Calculated properties

| crystal | symmetry | functional | result |
|---|---|---|---|
| AgC₆F₅ | Cmcm | r2SCAN+rVV10 | calculated band gap E_g 3.15 eV |
| Y₂FeIrGa₄ | Amm2 | r2SCAN meta-GGA | plasma frequency ω_p 2.93 eV; RMS Fermi velocity 3.39 ×10⁵ m/s; electrical resistivity times electron MFP 21.5 ×10⁻¹⁶ Ω m²; minimum plasma frequency 1.89 eV; plasma frequency along the direction where it is highest 3.59 eV; electrical resistivity times electron mean free path (ρ·λ) for transport along the best axis 14.3 ×10⁻¹⁶ Ω m² |
| CuMg₂Se₃ | P6₃/mcm | r2SCAN meta-GGA | worst-axis ρ_0λ 388 ×10⁻¹⁶ Ω m² |
| Ho₃CuGeS₇ | P6₃ | r2SCAN meta-GGA | B/G 2.02; compressional wave velocity 4.37 km s⁻¹; transverse wave speed c_T 2.38 km s⁻¹; mean acoustic wave velocity 2.66 km s⁻¹; Θ_D 291 K; lower limit of lattice thermal conductivity 0.69 W/(m K) |
| Mo2RuAl | Immm | r2SCAN meta-GGA | absorptive part of the interband relative permittivity at 3 eV 25; absorptive part of the interband relative permittivity at 5 eV 12 |
| NaTlPbCl₆ | P3̄1c | r2SCAN+rVV10 | shortest Tl–Cl distance 2.61 Å; shortest Na–Cl distance 2.82 Å; shortest Pb–Cl distance 2.89 Å |
| AgPu₂O₈ | C2/m | r2SCAN meta-GGA | absolute local spin moment on Ag including SOC 0.35 Bohr magnetons; absolute local spin moment on Pu including SOC 0.96 Bohr magnetons |
| Pd₂PtAu | R3̄m | r2SCAN meta-GGA | mean atoms-in-molecules (AIM) basin volume for Pd 14.8 Å^3; mean atoms-in-molecules (AIM) basin volume for Pt 16.3 Å^3; mean atoms-in-molecules (AIM) basin volume for Au 16.7 Å^3 |